Compound; Symmetry; Theory; Result
Ba2GeS3F2; Pnma; r²SCAN; "bulk-to-shear modulus ratio 1.87; longitudinal wave speed cL 4.24 km/s; shear wave velocity 2.37 km/s; average sound velocity 2.64 km/s; TD 276 K; κ_min 0.62 W/(m K)"
K3SmTb2Te6; C2/m; r2SCAN+rVV10; formation enthalpy -1.67 eV atom⁻¹
LiMo3O8; C2/m; r2SCAN+U; electron effective mass 2.10 m_0
Pd8Zn2Bi; C2/m; r²SCAN; density of states at the Fermi energy 0.34 per eV per atom
Sc6SiTe3S2; C2/m; r²SCAN; "per-atom electron population of the occupied Sc(3d) states 1.9; occupied Sc 3d band center relative to the Fermi level -2.83 eV; per-atom electron population of the occupied Si(3p) states 3.4; occupied Si 3p band center relative to the Fermi level -2.38 eV; per-atom electron population of the occupied Te(5s) states 1.7; occupied Te 5s band center relative to the Fermi level -12.35 eV"
Y6Si2SbSe3; C2/m; r2SCAN+rVV10; "Re(ε) at 633 nm 5.5; imaginary part of the dielectric constant at a wavelength of 633 nm 10"
Mg16Al12Ge; R3m; r²SCAN; "mean net atomic charge of Mg from Bader analysis 1.38 e; mean net atomic charge of Al from Bader analysis -1.73 e; mean net atomic charge of Ge from Bader analysis -1.29 e"
AsTeSe3; P21/m; r2SCAN+rVV10; "occupied Te 5p band center relative to the Fermi level -4.04 eV; per-atom electron population of the occupied Se(4p) states 4.3; occupied Se 4p band center relative to the Fermi level -3.04 eV"
MgFe3Cr8O16; P-4m2; r2SCAN+U; "in-plane (ab) electron effective mass 0.84 m_0; electron effective mass me* along the c direction 1.7 m_0"
stage-1 LiC6; -; r²SCAN; "mean atoms-in-molecules (AIM) basin volume for Li 3.2 Å3; mean atoms-in-molecules (AIM) basin volume for C 9.3 Å3"
C8H14O10S2; P21; r2SCAN with spin–orbit coupling; bandgap (r2SCAN, SOC included) 4.95 eV
Sc2NiCu; P4/mmm; r²SCAN; "single-crystal elastic constant C11 160 GPa; single-crystal elastic constant C12 78.7 GPa; single-crystal elastic constant C13 79.6 GPa; single-crystal elastic constant C33 154 GPa; single-crystal elastic constant C44 45.5 GPa; single-crystal elastic constant C66 47.3 GPa"
Ti3Al5; Pmmm; r²SCAN; "single-crystal elastic constant C11 205 GPa; single-crystal elastic constant C12 76.7 GPa; single-crystal elastic constant C13 75.2 GPa; single-crystal elastic constant C22 201 GPa; single-crystal elastic constant C23 66.7 GPa; single-crystal elastic constant C33 216 GPa"
Tm3Pd4Ge4; Immm; r²SCAN; "Pd–Ge nearest-neighbor distance 2.54 Å; Tm–Ge nearest-neighbor distance 2.97 Å"
Sr2AuIn6; P-3m1; r²SCAN; "modulus of rigidity 15.6 GPa; elastic modulus (E) 42.1 GPa; ν 0.35; density ρ 7.26 g/cm3; K 46.4 GPa; elastic anisotropy index Aᵁ 0.22"
Sr5Ca3Si4; Pm; r2SCAN shifted to the HSE06 gap; "calculated energy difference ΔE (absorption onset minus band gap) 0.02 eV; energy at which direct absorption first reaches 10 per micrometre 1.68 eV; α at 589 nm (direct transitions only) 53 per μm; limiting efficiency of a 0.5-micrometre-thick solar cell based on the direct absorption spectrum 25.9 %"
TiV5Ir2; P-4m2; r²SCAN; "N(EF) with SOC 0.57 per eV per atom; spin-orbit-corrected cohesive energy E_coh 5.65 eV atom⁻¹"
La2CdPtO6; P21/c; r²SCAN; electron effective mass 1.40 m_0
copper(I) arsenide (Cu3As); Pm-3m; r²SCAN; "imaginary part of the interband dielectric function at 0.5 eV 70; imaginary part of the interband dielectric function at 0.75 eV 15; imaginary part of the interband dielectric function at 1 eV 6.4; imaginary part of the interband dielectric function at 1.25 eV 5.8; imaginary part of the interband dielectric function at 1.5 eV 8.6; imaginary part of the interband dielectric function at 2 eV 9.0"
Rh2Zn5Ga; Pbam; r²SCAN; "imaginary part of the interband dielectric function at 0.5 eV 108; imaginary part of the interband dielectric function at 0.75 eV 46; imaginary part of the interband dielectric function at 1 eV 34; imaginary part of the interband dielectric function at 1.25 eV 19; imaginary part of the interband dielectric function at 1.5 eV 11; imaginary part of the interband dielectric function at 2 eV 7.8"
Zr6ZnN; P-1; r²SCAN; "N quadrupolar coupling constant CQ (absolute value) 0.644 MHz; highest N NQR frequency 0.623 MHz"
LaMg2GaSi; I4mm; r²SCAN; formation enthalpy -0.51 eV atom⁻¹
Y2MgCrO6; P-1; r2SCAN+U; formation enthalpy -3.19 eV atom⁻¹
CuCdCr4O8; I-4m2; r2SCAN+U; "per-atom electron population of the occupied O(2p) states 5.1; VBM-referenced center of mass of the occupied O 2p partial DOS -3.66 eV"
C6H6CdN8O4; C2/c; r2SCAN+rVV10 shifted to the HSE06 gap; "energy at which direct absorption first reaches 1 per micrometre 5.79 eV; calculated energy difference ΔE (absorption onset minus band gap) 0.02 eV; energy at which direct absorption first reaches 10 per micrometre 5.83 eV; α at 589 nm (direct transitions only) 0.00 per μm; limiting efficiency of a 0.5-micrometre-thick solar cell based on the direct absorption spectrum 0.0 %"
C18H16FN; P-1; r2SCAN+rVV10; "mean atoms-in-molecules (AIM) basin volume for C 10.0 Å3; mean atoms-in-molecules (AIM) basin volume for H 6.5 Å3; mean atoms-in-molecules (AIM) basin volume for N 12.2 Å3; mean atoms-in-molecules (AIM) basin volume for F 15.6 Å3"
KSrScSi2O7; P21/c; r²SCAN; "electron DOS effective mass 1.7 m_0; Nc at 300 K 5.8e+19 cm^-3; energy separation between the two lowest conduction bands 0.02 eV; hole effective mass mp* 2.5 m_0; effective hole mass for density of states calculations 2.4 m_0; NV (300 K) 9.4e+19 cm^-3"
La4Co2Rh; I-42d; r²SCAN; "volume-normalised absorption cross-section of a small spherical particle in water over 400–700 nm 13 μm²/μm³; volume-normalised absorption cross-section of a small spherical particle in water over 700–1350 nm 3.4 μm²/μm³"
InSnO2F; P4mm; r2SCAN+rVV10; "E above hull 100 meV/atom; cohesive energy 4.44 eV atom⁻¹; density ρ 6.22 g/cm3; formation enthalpy with spin-orbit coupling -1.894 eV atom⁻¹"
manganous sulfate (MnSO4); P-1; r2SCAN+U; "mean net atomic charge of Mn from Bader analysis 1.63 e; mean net atomic charge of S from Bader analysis 4.08 e; mean net atomic charge of O from Bader analysis -1.43 e"
V3GaC; Cmcm; r²SCAN; calculated electronic band gap 0.00 eV
FeVSe2; P21/c; r2SCAN+rVV10; "m*h,∥c 0.86 m_0; hole effective mass along b 1.4 m_0"